Computed values

We ran vdW-DF2 on Zn5S3Se2 (space group R3m) and found that its mean electron mass is 0.12 electron masses.
When a sheet of BiOI (+0.75% biaxial strain in its plane) is calculated with WC, the hole mass (harmonic mean over directions) is 0.499 m_e.
We ran r²SCAN on Ga4AlBN6 (space group R3) and found that its transverse speed of sound in a polycrystal is 4.922 km/s and its elastic Debye temperature is 749.8 K.
When CsGdS2 (space group R-3m) is calculated with r²SCAN, the theoretical band gap is 2.3 eV.
When PoSe2 (space group R-3m) is calculated with rev-vdW-DF2, the elastic constant C33 is 32.54 GPa, the elastic constant C44 is 10.65 GPa and the Poisson's ratio (Hill average) is 0.276.
When NaLiZnS2 (space group P3m1) is calculated with GGA-PBEsol, the volume is 18 Å³ per atom.
We ran r²SCAN+rVV10 on B3N2As (space group R32) (-1.5% (0001) biaxial strain) and found that its energy relative to the unstrained cell is 7.380 meV/atom and its mean in-plane stress, positive in tension is -6.119 GPa.
When ScZn5 (space group P6/mmm) is calculated with MACE-MPA-0 (machine-learned potential), the energy of formation is -0.2 eV per atom.